Calculated properties

PBEsol on r2SCAN geometries gives one impact of a neutral 15 eV Ar atom on fluorinated (-111)-oriented surface of monoclinic-phase HfO2 with fluorine at 18.3 atoms per square nanometre (incident along the normal, aimed at a point 0.1 Å from the highest Hf atom, on a line that passes 0.54 Å from F 1.8 Å above the top and 0.10 Å from Hf at the top, slab at 0 K) (remark: not checked against measurements; one trajectory, not a mean) a residual energy change ΔE (relaxed slab and departed species at rest minus unperturbed slab and free projectile) of 1.23 eV.